Calculated properties

FeO₈RbSe₂ in C2/m | DFT-r2SCAN | net spin moment 0.00 μB/atom
AgAsSi in R3m | r²SCAN+rVV10 | G 26 GPa | Young's modulus E 69 GPa
Ag₅Cl₈Cr in Cmmm | r²SCAN+U | mass density 4.40 g cm⁻³ | E_hull (compound itself excluded from the hull) 14 meV atom⁻¹
Cl₆FeK₂Li in Fm3̄m | r²SCAN+U | calculated lowest direct bandgap 2.13 eV
Rb2CoCrS4 in C2 | DFT-r2SCAN | net spin moment 0.12 μB/atom
petedunnite (CaZnSi2O6) in C2/c | DD-r²SCANH with spin-orbit coupling | bandgap difference (lowest direct − fundamental, DD-r2SCANH) 0.20 eV
RuSiSr₈ in P4/nmm | DFT-r2SCAN | heat of formation -0.18 eV atom⁻¹
SnTe₃Tl₄ in I4/mcm, start: r²SCAN | G0W0@r²SCAN | min. Eg^dir (G0W0, r2SCAN start) 0.42 eV | r2SCAN-based G0W0 direct–fundamental gap difference 0.00 eV
Ni₆TaTi in Pmm2 | DFT-r2SCAN | heat of formation -0.37 eV atom⁻¹
BBeCo in Fdd2 | DFT-r2SCAN | heat of formation -0.14 eV atom⁻¹
NdGdO3 in Cmc21 | DFT-r2SCAN (remark: 4f moments left out) | site magnetic moment (max.) 6.85 Bohr magnetons | spontaneous magnetization 0.00 T | energetic preference for ferromagnetism over the lowest-lying alternative ordering -2 meV per magnetic atom
CrB-type niobium monoboride in Cmcm | DFT-PBE | mass density 7.51 g cm⁻³ | E_hull (compound itself excluded from the hull) -45 meV atom⁻¹ | cohesive energy 7.42 eV atom⁻¹ | density of states at the Fermi level 0.25 per eV per atom [experiment: density 7.6 g/cm³ (orthorhombic, theoretical density)]